First-principles data

Calculations on zinc at an interstitial site in theta-Al2O3 (ground-state configuration along the migration path) with r2SCAN (remark: a rival form or path lies close; not checked against measurements) yield a relaxation volume in charge state 0 of 17.6 Å³.

Calculations on titanium substituting for silicon neighboring the carbon self-interstitial in 4H-SiC (space group P6_3mc) (4H polytype, charge -1, Cs symmetry, local vibrational mode: the 3rd highest of 3, mostly of atoms other than the defect's C, in a phonon gap) with r2SCAN yield a mode KE fraction on one nearby C of 0.34, a proportion of the vibrational mode's kinetic energy localised on one carbon atom 1.38 Å from the defect's carbon of 0.23, a kinetic energy fraction of the mode localized on a Ti neighbor at 1.92 Å from the defect C of 0.07, a squared amplitude of the normalized mass-weighted eigenvector on a nearby Si atom (larger value of 2 such atoms) of 0.07, a mode kinetic energy fraction on the smaller contributor of 2 nearby Si atoms of 0.07 and a kinetic energy distribution (KED) fraction for the C atom in the defect of 0.05.

With HSE06 on r²SCAN geometries, we obtain for an O atom (bonded to 1 Ga and 2 Zn; 2.71 Å from the defect) at an O vacancy with one H 2.1 Å away (charge +1; as H on metal; the missing O was bonded to 3 Ga; the metals nearest to the vacant site are Ga at 1.9 Å, Ga at 2.2 Å, Ga at 2.4 Å, Zn at 2.6 Å and Zn at 2.7 Å) in non-crystalline Ga-Zn oxide of metal composition Ga:Zn = 1:2 (remark: such values missed their lab check; a learned potential made the glass) a ¹⁷O quadrupolar coupling constant C_Q of -4.81 MHz.

Calculations on Pt diffusion along the coincidence interface of Cu(111) with N-terminated TiN(111) (matched at 4:3 surface cells, rotated by 30°, TiN strained by -2.4% and -2.4%) with RPBE (remark: the same calculation in r2SCAN missed its lab check; an idealized interface) yield an energy penalty for substitutional occupancy by Pt relative to its most stable state there of 0.00 eV and a relative stability of the Pt_Cu–V_Cu pair (energy above the most stable Pt state there) of 0.14 eV.

Calculations on an O atom (bonded to 4 In; 2.71 Å from the defect) at an O vacancy (charge +2; the missing O was bonded to 4 In; nearest metals In at 2.2 Å, In at 2.5 Å, In at 2.5 Å, In at 2.6 Å and In at 3.1 Å) in amorphous In-Ga-Zn oxide (In:Ga:Zn = 4:1:1) with r2SCAN (remark: not checked against measurements; a learned potential made the glass; without the cell's charged background, about 0.2 eV higher per unit of positive charge; with the core hole its sign may differ) yield an O 1s BE shift (initial state only) vs. mean O BE of the defect-free film of 0.57 eV and an initial-state oxygen 1s core-electron binding energy minus that of the same atom without the defect of 0.57 eV.

Calculations on LiTaO3 (space group R3c) (structure type LiNbO3, equal biaxial tensile strain parallel to (0001), stress-free along the normal) with r2SCAN (remark: the structure may change to another form before the highest stress; past the first instability in r2SCAN) yield a stored elastic energy when biaxially strained by 23% of 514.1 meV atom⁻¹, a stored elastic energy when biaxially strained by 23.5% of 534.1 meV atom⁻¹ and a stored elastic energy when biaxially strained by 24% of 550.3 meV atom⁻¹.

With binary-encounter-Bethe (BEB) theory on G0W0 levels//ωB97X-D3(BJ), we obtain for gaseous Ge(OH)(dmap) (name: (1-dimethylamino-2-propoxo)(hydroxo)germanium) (remark: this method missed its lab check) a total electron ionization (EI) cross-section maximum of 24.2 Å².

Calculations on gaseous MoO(OEt) (name: ethoxooxomolybdenum) with G0W0@ωB97X-D3(BJ)//ωB97X-D3(BJ) (remark: not checked against measurements) yield an electron binding energy of occupied level 1, numbered downward from the highest with degenerate levels taken together of 7.8 eV, an electron binding energy of occupied level 2, numbered downward from the highest with degenerate levels taken together of 9.1 eV, an electron binding energy of occupied level 3, numbered downward from the highest with degenerate levels taken together of 11.1 eV, an electron binding energy of occupied level 4, numbered downward from the highest with degenerate levels taken together of 11.1 eV, an electron binding energy of occupied level 5, numbered downward from the highest with degenerate levels taken together of 11.3 eV and an electron binding energy of occupied level 6, numbered downward from the highest with degenerate levels taken together of 11.4 eV.